Computed values

formula, symmetry, theory, screening parameter μ [Å⁻¹]
orthorhombic barium digermanide (BaGe2), Pnma, a fit to the RPA's screening (on r2SCAN's bands), 1.15
sulvanite Cu3NbS4, P-43m, a fit to the RPA's screening (on r2SCAN's bands), 1.28
chalcopyrite copper aluminium disulphide, -, a fit to the RPA's screening (on r2SCAN's bands), 1.28
monoclinic Al7BN8, Cm, a fit to the RPA's screening (on r2SCAN's bands), 1.40
RbLuZnSe3, Cmcm, a fit to the RPA's screening (on r2SCAN's bands), 1.22
monoclinic Nb2TiZnO8, C2/c, a fit to the RPA's screening (on r2SCAN's bands), 1.43
SrAgP, P63/mmc, a fit to the RPA's screening (on r2SCAN's bands), 1.26
rhombohedral Cd4TeS3, R3m, a fit to the RPA's screening (on r2SCAN's bands), 1.19
caesium silver bismuth chloride double perovskite, Fm-3m, a fit to the RPA's screening (on r2SCAN's bands), 1.19
monoclinic YSbSe3, P2_1/m, a fit to the RPA's screening (on r2SCAN's bands), 1.20
triclinic Al3Ca3N5, P-1, a fit to the RPA's screening (on r2SCAN's bands), 1.35
alpha-anhydrous magnesium sulfate, -, a fit to the RPA's screening (on r2SCAN's bands), 1.48
monoclinic Er2Si4CN6, P2_1/c, a fit to the RPA's screening (on r2SCAN's bands), 1.40
orthorhombic calcium scandium oxide (CaSc2O4), Pnma, a fit to the RPA's screening (on r2SCAN's bands), 1.46
Nd3Ga5SiO14, P3, a fit to the RPA's screening (on r2SCAN's bands), 1.41
tetragonal Ba2OTe, P4/nmm, a fit to the RPA's screening (on r2SCAN's bands), 1.22
orthorhombic TiPb15O17, Pmm2, a fit to the RPA's screening (on r2SCAN's bands), 1.24
Ga2Te3, Cc, a fit to the RPA's screening (on r2SCAN's bands), 1.14
monoclinic Sc2BaF8, C2/m, a fit to the RPA's screening (on r2SCAN's bands), 1.49
monoclinic Nb9O25As, C2, a fit to the RPA's screening (on r2SCAN's bands), 1.32
monoclinic Cd2MgTe3, Cc, a fit to the RPA's screening (on r2SCAN's bands), 1.12
CsBiO2, C2/c, a fit to the RPA's screening (on r2SCAN's bands), 1.23
monoclinic bismuth tungsten oxide (Bi2WO6), C2/m, a fit to the RPA's screening (on r2SCAN's bands), 1.35
orthorhombic AlMgON, Pca2_1, a fit to the RPA's screening (on r2SCAN's bands), 1.35
orthorhombic AlZnON, Pna2_1, a fit to the RPA's screening (on r2SCAN's bands), 1.39
orthorhombic ZrSc2O5, Cmcm, a fit to the RPA's screening (on r2SCAN's bands), 1.38
rhombohedral HgMgTe2, R3m, a fit to the RPA's screening (on r2SCAN's bands), 1.09
trigonal AlSiSe3, P-31m, a fit to the RPA's screening (on r2SCAN's bands), 1.22
trigonal GeSi7O16, P3_121, a fit to the RPA's screening (on r2SCAN's bands), 1.37
rhombohedral BiAlCdTe, R3m, a fit to the RPA's screening (on r2SCAN's bands), 1.11
wolframite-type MgWO4, P2/c, a fit to the RPA's screening (on r2SCAN's bands), 1.44
thortveitite-type scandium pyrosilicate, -, a fit to the RPA's screening (on r2SCAN's bands), 1.44